Calculated properties

r2SCAN gives pyrochlore Sn2Bi2O7 [No. 227] a Sn 5p PDOS per atom integrated over occupied states of 0.9, a centre of gravity of the occupied Sn 5p states with respect to the top of the valence band of -3.83 eV, an O 2p PDOS per atom integrated over occupied states of 5.0 and a centre of gravity of the occupied O 2p states with respect to the top of the valence band of -2.38 eV.

r2SCAN gives Ba5Mg4Ag [P4/mmm] a Ba 5p PDOS per atom integrated over occupied states of 6.0, a band center ε_5p − E_F of occupied Ba states of -14.26 eV, an Ag 4d PDOS per atom integrated over occupied states of 9.9 and a band center ε_4d − E_F of occupied Ag states of -4.66 eV.

r2SCAN predicts that NiCr3Sb4 [No. 164] has a Sb 5p PDOS per atom integrated over occupied states of 3.6 and a band center ε_5p − E_F of occupied Sb states of -3.37 eV.

r2SCAN predicts that La4C5Cl2 [No. 12] has a Cl 3p PDOS per atom integrated over occupied states of 5.4 and a band center ε_3p − E_F of occupied Cl states of -5.78 eV.

r2SCAN predicts that Sn3AlY4 [No. 25] has a Sn 5p PDOS per atom integrated over occupied states of 3.0 and a band center ε_5p − E_F of occupied Sn states of -2.52 eV.

r²SCAN+rVV10 predicts that La6GeSb2S3 [No. 12] has a La 5d PDOS per atom integrated over occupied states of 2.0, a La 4f PDOS per atom integrated over occupied states of 0.2, a band center ε_4f − E_F of occupied La states of -2.05 eV, a Ge 4s PDOS per atom integrated over occupied states of 1.3, a band center ε_4s − E_F of occupied Ge states of -7.53 eV and a Ge 4p PDOS per atom integrated over occupied states of 3.0.

r²SCAN+rVV10 gives PbTlGeTe3 [No. 11] a Tl 6s PDOS per atom integrated over occupied states of 1.9, a band center ε_6s − E_F of occupied Tl states of -5.35 eV, a Tl 6p PDOS per atom integrated over occupied states of 1.1, a Pb 6s PDOS per atom integrated over occupied states of 1.9, a band center ε_6s − E_F of occupied Pb states of -7.78 eV and a Pb 6p PDOS per atom integrated over occupied states of 1.8.

r2SCAN gives K3Na4Hg4 [Immm] a K 3p PDOS per atom integrated over occupied states of 6.0, a band center ε_3p − E_F of occupied K states of -15.65 eV, a Hg 5d PDOS per atom integrated over occupied states of 10 and a band center ε_5d − E_F of occupied Hg states of -7.60 eV.

r2SCAN gives SnGaAg2 [No. 11] an Ag 4d PDOS per atom integrated over occupied states of 9.7, a band center ε_4d − E_F of occupied Ag states of -5.32 eV, a Ga 4s PDOS per atom integrated over occupied states of 1.5, a band center ε_4s − E_F of occupied Ga states of -5.98 eV, a Ga 4p PDOS per atom integrated over occupied states of 2.2 and a band center ε_4p − E_F of occupied Ga states of -3.36 eV.

r2SCAN gives RhGdSr3O6 [No. 167] an O 2p PDOS per atom integrated over occupied states of 5.1 and a centre of gravity of the occupied O 2p states with respect to the top of the valence band of -2.98 eV.

r2SCAN gives ZnNiY2Si2 [No. 25] a Si 3p PDOS per atom integrated over occupied states of 3.4 and a band center ε_3p − E_F of occupied Si states of -2.59 eV.

r2SCAN gives NaCuUS3 [Cmcm] a Cu 3d PDOS per atom integrated over occupied states of 9.6, a centre of gravity of the occupied Cu 3d states with respect to the top of the valence band of -2.60 eV, a U 6d PDOS per atom integrated over occupied states of 2.4, a U 5f PDOS per atom integrated over occupied states of 2.9, a centre of gravity of the occupied U 5f states with respect to the top of the valence band of -0.74 eV and a S 3p PDOS per atom integrated over occupied states of 4.7.

r2SCAN predicts that Zn2Au3 [No. 43] has an Au 5d PDOS per atom integrated over occupied states of 9.8, a band center ε_5d − E_F of occupied Au states of -4.86 eV, a Zn 3d PDOS per atom integrated over occupied states of 10 and a band center ε_3d − E_F of occupied Zn states of -7.70 eV.

r2SCAN predicts that TlAg6O11N [No. 42] has a Tl 6s PDOS per atom integrated over occupied states of 0.9, a band center ε_6s − E_F of occupied Tl states of -5.73 eV, a Tl 6p PDOS per atom integrated over occupied states of 0.7, a band center ε_6p − E_F of occupied Tl states of -3.99 eV, an Ag 4d PDOS per atom integrated over occupied states of 9.3 and a band center ε_4d − E_F of occupied Ag states of -4.10 eV.

r²SCAN+rVV10 gives SnHgAs2 [No. 122] a Hg 5d PDOS per atom integrated over occupied states of 9.9, a band center ε_5d − E_F of occupied Hg states of -7.29 eV, a Sn 5s PDOS per atom integrated over occupied states of 1.3, a band center ε_5s − E_F of occupied Sn states of -8.32 eV, a Sn 5p PDOS per atom integrated over occupied states of 2.2 and an As 4s PDOS per atom integrated over occupied states of 1.7.

r²SCAN+rVV10 gives C4H7GaO8 [No. 72] a Ga 4s PDOS per atom integrated over occupied states of 0.5, a centre of gravity of the occupied Ga 4s states with respect to the top of the valence band of -6.86 eV, a Ga 4p PDOS per atom integrated over occupied states of 0.8, a centre of gravity of the occupied Ga 4p states with respect to the top of the valence band of -4.79 eV, a H 1s PDOS per atom integrated over occupied states of 0.5 and a centre of gravity of the occupied H 1s states with respect to the top of the valence band of -6.00 eV.

r2SCAN predicts that MoLa3N5 [No. 140] has a N 2p PDOS per atom integrated over occupied states of 3.9 and a centre of gravity of the occupied N 2p states with respect to the top of the valence band of -2.70 eV.

r²SCAN+rVV10 predicts that C16H20NiO10 [No. 2] has an O 2p PDOS per atom integrated over occupied states of 4.8 and a centre of gravity of the occupied O 2p states with respect to the top of the valence band of -5.00 eV.

r2SCAN predicts that RuFeVSi [No. 216] has a V 3d PDOS per atom integrated over occupied states of 3.9, a band center ε_3d − E_F of occupied V states of -2.86 eV, a Fe 3d PDOS per atom integrated over occupied states of 6.9, a band center ε_3d − E_F of occupied Fe states of -2.35 eV, a Ru 4d PDOS per atom integrated over occupied states of 7.5 and a band center ε_4d − E_F of occupied Ru states of -3.58 eV.

r2SCAN predicts that Ca3Ag2Zn [P4/mmm] has an Ag 4d PDOS per atom integrated over occupied states of 9.9, a band center ε_4d − E_F of occupied Ag states of -5.01 eV, a Zn 3d PDOS per atom integrated over occupied states of 10 and a band center ε_3d − E_F of occupied Zn states of -7.19 eV.

r2SCAN predicts that Ag2RhBa5 [No. 15] has a Ba 5p PDOS per atom integrated over occupied states of 6.0, a band center ε_5p − E_F of occupied Ba states of -14.23 eV, a Rh 4d PDOS per atom integrated over occupied states of 9.1, a band center ε_4d − E_F of occupied Rh states of -1.69 eV, an Ag 4d PDOS per atom integrated over occupied states of 9.9 and a band center ε_4d − E_F of occupied Ag states of -4.88 eV.

r2SCAN gives Lu2MoO6 [I41/acd] an O 2p PDOS per atom integrated over occupied states of 4.8 and a centre of gravity of the occupied O 2p states with respect to the top of the valence band of -2.83 eV.

r2SCAN gives Fe5MnSc2B2 [No. 127] a Sc 3d PDOS per atom integrated over occupied states of 2.0, a band center ε_3d − E_F of occupied Sc states of -2.28 eV, a Mn 3d PDOS per atom integrated over occupied states of 5.8, a band center ε_3d − E_F of occupied Mn states of -1.91 eV, a Fe 3d PDOS per atom integrated over occupied states of 6.8 and a band center ε_3d − E_F of occupied Fe states of -2.51 eV.

r2SCAN gives TaMn [Pm-3m] a Ta 5d PDOS per atom integrated over occupied states of 4.0, a band center ε_5d − E_F of occupied Ta states of -2.82 eV, a Mn 3d PDOS per atom integrated over occupied states of 6.0 and a band center ε_3d − E_F of occupied Mn states of -1.90 eV.